Calculated properties

When an O atom (bonded to 4 In; 2.68 Å from the defect) at interstitial H (charge -1; as H on metal; nearest metals Zn at 1.7 Å, In at 1.8 Å, Zn at 2.8 Å, In at 2.8 Å and Ga at 2.9 Å) in InGaZnO4 (amorphous) is calculated with DFT (r2SCAN) (remark: such values missed their lab check; a learned potential made the glass; usually not the lowest form at this charge), the ¹⁷O quadrupole coupling C_Q (eQV_zz/h) is 2.98 MHz and the electric-field-gradient (EFG) asymmetry η is 0.73.